Computed values

At the DFT-HSE06 level, Cd₃Ga₂Te₆ (C2) shows a computed least direct gap of 1.54 eV, a computed band gap with spin-orbit coupling of 1.26 eV and a computed least direct gap with spin-orbit coupling of 1.26 eV.
According to DFT-r2SCAN, CoNi₂Cu₂ (P3̄m1) has a resistivity times mean free path along worst axis of 9.84 ×10⁻¹⁶ Ω m² and a spin polarisation of current of 39 %.
At the DFT-r2SCAN level, BaLaZnRuO₆ (I4̄) shows an electron effective mass of 4.10 electron masses.
According to DFT-r2SCAN, Ba₂IrAu₃Sn₄ (P4̄m2) has a mean Bader charge (Ba) of 1.33 e, a mean Bader charge (Ir) of -1.06 e, a mean Bader charge (Au) of -1.00 e and a mean Bader charge (Sn) of 0.35 e.
At the DFT-r2SCAN level, RaCa6O(PO4)4 (R-3m) shows an energy above hull of 0.0 meV/atom, a cohesive energy of 5.87 eV/atom, a density of 3.90 g/cm³ and a formation energy with spin-orbit coupling of -3.160 eV/atom.
According to DFT-r2SCAN, AgCuPS4 (I-4) has a nearest neighbours (P–S) of 2.05 Å, a nearest neighbours (Cu–S) of 2.27 Å and a nearest neighbours (Ag–S) of 2.52 Å.
According to DFT-r2SCAN, BaAgCr₂O₈ (P1̄) has a gap slope with pressure of -5.6 meV/GPa, a computed gap slope with log volume of 0.26 eV, a computed least direct gap slope with log volume of 0.31 eV, a log moment slope with log volume of 0.17 and a hydrostatic bulk modulus of 46.3 GPa.
According to DFT-r2SCAN, BaCa2Zn (I4/mmm) has a colour CIELAB (L*) of 84, a colour CIELAB (a*) of 3, a colour CIELAB (b*) of 14 and a colour CIELAB (C*) of 14.
At the DFT-r2SCAN level, Ca₃ZnGe₃ (C2/m) shows a permittivity at 633 nm (ε1) of 18 and a permittivity at 633 nm (ε2) of 16.
According to DFT-r2SCAN, Mn3Pt4Cu (Pmmm) has a nearest neighbours (Mn–Pt) of 2.67 Å and a nearest neighbours (Pt–Cu) of 2.69 Å.
According to r²SCAN+rVV10, Ba2InSbAs (P21/m) has a mean interband ε2 from 800 to 2500 nm of 5.4.
At the DFT-r2SCAN level, Sr2Pt4P3 (I-4m2) shows an interband ε2 (0.5 eV) of 29, an interband ε2 (0.75 eV) of 19, an interband ε2 (1 eV) of 22, an interband ε2 (1.25 eV) of 20, an interband ε2 (1.5 eV) of 19 and an interband ε2 (2 eV) of 13.
According to r²SCAN+rVV10, La₄SnP₂ (Cmcm) has an electrons per atom (filled shells, La 5d) of 2.0, an electrons per atom (filled shells, La 4f) of 0.1, a band centre from the Fermi level (filled shells, La 4f) of -1.82 eV, an electrons per atom (filled shells, Sn 5s) of 1.4, a band centre from the Fermi level (filled shells, Sn 5s) of -6.76 eV and an electrons per atom (filled shells, Sn 5p) of 3.1.
According to r²SCAN+U shifted to the HSE06 gap, Ni2GaSbO6 (R3) has an onset of direct absorption at 1 per μm of 3.79 eV, a computed onset above band gap of 0.65 eV, an onset of direct absorption at 10 per μm of 4.82 eV, a direct absorption at 589 nm of 0.00 per μm and an efficiency of an ideal solar cell 0.5 μm thick by direct absorption of 1.1 %.
At the r²SCAN+rVV10 level, ordered Mg₀.₅Cd₀.₅Se (P3m1) shows an energy above hull of 72 meV/atom, a cohesive energy of 3.16 eV/atom and a density of 4.98 g/cm³.
According to DFT-r2SCAN, Ca₅Au₄Bi (P4/mmm) has a states at the Fermi level of 0.57 per eV per atom.
At the r²SCAN+rVV10 level, BiAsTe₃ (P2₁/m) shows an electron effective mass of 0.24 electron masses.
According to DFT-r2SCAN, Fe₂Pt (Immm) has a sizes of spin moments (with spin-orbit coupling, Fe) of 3.12 μB, a sizes of spin moments (with spin-orbit coupling, Pt) of 0.43 μB and a net spin moment (with spin-orbit coupling) of 6.43 μB per formula unit.
According to DFT-r2SCAN, MgAl₂ (Fd3̄m) has an interband ε2 (3 eV) of 7.1 and an interband ε2 (5 eV) of 1.8.
At the r²SCAN+rVV10 level, Ba₃PAt₂ (C2/m) shows a mean Bader basin volume (Ba) of 31.2 Å³, a mean Bader basin volume (P) of 44.9 Å³ and a mean Bader basin volume (At) of 56.7 Å³.
At the DFT-r2SCAN level, ZrTi₂Ga₂ (P4/mbm) shows a formation energy of -0.49 eV per atom.
At the DFT-r2SCAN level, YSn3 (Cmcm) shows a nearest neighbours (Sn–Sn) of 2.89 Å and a nearest neighbours (Y–Sn) of 3.19 Å.
According to DFT-r2SCAN, LiPr₂(CN₂)₂F₃ (C2/c) has an electron mass (at 15° from c) of 1.1 m_e, an electron mass (along b) of 1.3 m_e and an electron mass (at 15° from the normal to the bc plane) of 1.6 m_e.
According to DFT-r2SCAN, Ni₂Bi₃Te (C2/m) has a permittivity at 633 nm (ε1) of -1.1 and a permittivity at 633 nm (ε2) of 25.